Calculated properties

Formula & Space group & Case & Theory & Remark & Result \\
\hline
gallium arsenide (GaAs) & F$\bar{4}$3m & Ni interstitial at the Ga-core Lomer dislocation, Burgers vector 1/2⟨110⟩, line along ⟨110⟩, glide plane (001), core structure: 5/7 ring, one defect per 16.0 Å of line & DFT-r2SCAN & this method missed its lab check in Si; may be much too strong, as the cell's other dislocations add to the shear; the crystal between the cell's cores is strongly sheared & binding energy to the dislocation in charge state 0 (positive = attractive) 0.63 eV \\
SiC & P63mc & Nb on Si's site at the threading edge (a-type) dislocation, 4H polytype, Burgers vector 1/3⟨11-20⟩, line along [0001], glide plane (1-100), lowest core structure found, one defect per 10.1 Å of line & DFT-r2SCAN & this method missed its lab check in Si; may not be converged with the cell's size; a better reconstructed core would probably bind less & dislocation binding energy with the Fermi level at the middle of the band gap, positive if attractive, defect charge +1 in the bulk and 0 at the dislocation core 3.78 eV; binding energy to the dislocation in charge state +1 (positive = attractive) 3.30 eV; binding energy to the dislocation in charge state 0 (positive = attractive) 4.25 eV; binding energy to the dislocation in charge state -1 (positive = attractive) 5.30 eV \\
niobium (Nb) & Im$\bar{3}$m & substitutional Zn on the Nb site at the 1/2⟨111⟩ 71° mixed dislocation, 1/2⟨111⟩(110) slip system, dislocation line along ⟨111⟩, one defect every 8.5 Å along the dislocation & DFT-PBEsol & the same calculation in r2SCAN missed its lab check in other metals & E$_b$ to the dislocation, positive if attractive 0.41 eV \\
silicon (Si) & Fd$\bar{3}$m & Be substituting for Si at an undissociated 60° dislocation, Burgers vector 1/2⟨110⟩, line along ⟨110⟩, glide plane (111), core structure: glide set, with a 5/7 ring and its core atoms paired along the line, one defect per 15.4 Å of line & DFT-r2SCAN & this method missed its lab check; the clean dislocation would itself be charged & dislocation binding energy with the Fermi level at the middle of the band gap, positive if attractive, defect charge -2 in the bulk and 0 at the dislocation core 0.88 eV \\
germanium (Ge) & Fd$\bar{3}$m & Hf substituting for Ge at the Lomer dislocation, Burgers vector 1/2⟨110⟩, line along ⟨110⟩, glide plane (001), core structure: 5/7 ring, one defect per 16.1 Å of line & HSE06 on r²SCAN geometries & the same calculation in r2SCAN missed its lab check in Si; may be much too strong, as the cell's other dislocations add to the shear; an electronic state is unsure; the crystal between the cell's cores is strongly sheared & binding energy to the dislocation in charge state 0 (positive = attractive) 1.36 eV \\
gallium antimonide (GaSb) & F$\bar{4}$3m & phosphorus on the antimony sublattice at the Sb-core 30° Shockley partial dislocation, Burgers vector 1/6⟨112⟩, line along ⟨110⟩, glide plane (111), core structure: glide set, with its core atoms paired along the line, one defect per 17.3 Å of line & HSE06 on r²SCAN geometries & the same calculation in r2SCAN missed its lab check in Si; an electronic state is unsure & binding energy to the dislocation in charge state 0 (positive = attractive) 0.28 eV \\
Mo & Im-3m & Fe on Mo's site at the 1/2⟨111⟩ 71° mixed dislocation, Burgers vector 1/2⟨111⟩, line along ⟨111⟩, glide plane (110), one defect per 8.1 Å of line & DFT-PBEsol & the same calculation in r2SCAN missed its lab check in other metals & E$_b$ to the dislocation, positive if attractive 1.04 eV \\
aluminum antimonide (AlSb) & F$\bar{4}$3m & C_Sb at the Al core of the 30° Shockley partial dislocation, Burgers vector 1/6⟨112⟩, line along ⟨110⟩, glide plane (111), core structure: glide set, with its core atoms paired along the line, one defect per 17.5 Å of line & dielectric-dependent r²SCAN hybrid on r²SCAN geometries & the same calculation in r2SCAN missed its lab check in Si; includes the potential of a charged line, which depends on the cell & binding energy to the dislocation in charge state -1 (positive = attractive) 0.32 eV \\
aluminum nitride (AlN) & P6$_3$mc & S replacing N at a mixed edge–screw threading dislocation with an a+c Burgers vector, Burgers vector b = 1/3⟨11-23⟩, ξ ∥ [0001], glide plane (1$\bar{1}$00), most stable core structure found, defect spacing of 10.0 Å along the dislocation line & DFT-r2SCAN & this method missed its lab check in Si; the core shifts or is rebuilt, so it depends on the defects' spacing; may not be converged with the cell's size & binding energy to the dislocation (positive = attractive) at a Fermi level 0.9 eV above the VBM 2.19 eV; binding energy to the dislocation (positive = attractive) at a Fermi level 3.58 eV above the VBM 4.54 eV \\
AlAs & F-43m & Be on Al's site at the Al core of the 30° Shockley partial, Burgers vector 1/6⟨112⟩, line along ⟨110⟩, glide plane (111), core structure: glide set, with its core atoms paired along the line, one defect per 16.1 Å of line & DFT-r2SCAN & this method missed its lab check in Si; includes the potential of a charged line, which depends on the cell & binding energy to the dislocation (positive = attractive) at a Fermi level 0.69 eV above the VBM 1.11 eV; binding energy to the dislocation (positive = attractive) at a Fermi level 1.4 eV above the VBM -0.12 eV \\
carbon (C) & Fd$\bar{3}$m & interstitial boron atom at a pure-edge Lomer dislocation, Burgers vector 1/2⟨110⟩, line along ⟨110⟩, glide plane (001), core structure: 5/7 ring, one defect per 10.1 Å of line & DFT-r2SCAN & this method missed its lab check in Si; the crystal between the cell's cores is strongly sheared & binding energy to the dislocation (positive = attractive) at a Fermi level 0.05 eV above the VBM 6.29 eV; binding energy to the dislocation (positive = attractive) at a Fermi level 3.5 eV above the VBM 7.91 eV \\
Au & Fm-3m & In on Au's site at the 1/2⟨110⟩ 60° dislocation, Burgers vector 1/2⟨110⟩, line along ⟨110⟩, glide plane (111), one defect per 8.7 Å of line & RPBE on PBEsol geometries & the same calculation in r2SCAN missed its lab check in other metals & E$_b$ to the dislocation, positive if attractive 0.11 eV \\
cadmium telluride (CdTe) & F$\bar{4}$3m & Sn_Cd at the Te core of the 30° Shockley partial dislocation, 1/6⟨112⟩ Burgers vector, ⟨110⟩ line direction, (111) glide plane, lowest-energy core among those tried, defects 18.5 Å apart along the line & HSE06 on r²SCAN geometries & the same calculation in r2SCAN missed its lab check in Si & binding energy to the dislocation in charge state 0 (positive = attractive) 0.42 eV \\
indium phosphide (InP) & F$\bar{4}$3m & O substituting for P at the P-core 60° perfect dislocation, Burgers vector 1/2⟨110⟩, line along ⟨110⟩, glide plane (111), core structure: glide set, with a 5/7 ring and a single period, one defect per 16.7 Å of line & HSE06 on r²SCAN geometries & the same calculation in r2SCAN missed its lab check in Si; includes the potential of a charged line, which depends on the cell & binding energy to the dislocation in charge state +1 (positive = attractive) 1.90 eV \\
gallium nitride (GaN) & P6$_3$mc & S replacing N at an edge-type threading dislocation with an a-type Burgers vector, Burgers vector 1/3⟨11-20⟩, line along [0001], glide plane (1-100), core structure: 8 ring, one defect per 10.4 Å of line & HSE06 on r²SCAN geometries & the same calculation in r2SCAN missed its lab check in Si; the clean core has a lower form, which was corrected for; the core shifts or is rebuilt, so it depends on the defects' spacing & binding energy to the dislocation (positive = attractive) at a Fermi level 0.65 eV above the VBM 2.02 eV; binding energy to the dislocation (positive = attractive) at a Fermi level 2.84 eV above the VBM 3.47 eV \\
boron arsenide (BAs) & F$\bar{4}$3m & oxygen on the arsenic sublattice at the As-core 30° Shockley partial dislocation, Burgers vector 1/6⟨112⟩, line along ⟨110⟩, glide plane (111), core structure: glide set, with its core atoms paired along the line, one defect per 13.5 Å of line & DFT-r2SCAN & this method missed its lab check in Si & binding energy to the dislocation in charge state 0 (positive = attractive) 1.95 eV \\